- V_O with added F near the a-La$_2$O$_3$/a-HfO$_2$ interface, 0.5 Å into the amorphous HfO2 from interface 1: DFT-r2SCAN (remark: one site in one model; a lower structure may be missing; not checked against measurements) binding energy (positive if bound) relative to interstitial F 5.8 Å into the amorphous HfO2 (Fermi level at the VBM of amorphous La2O3) 1.99 eV, binding energy (positive if bound) relative to interstitial F 5.8 Å into the amorphous HfO2 (Fermi level at mid-gap of amorphous La2O3) 1.99 eV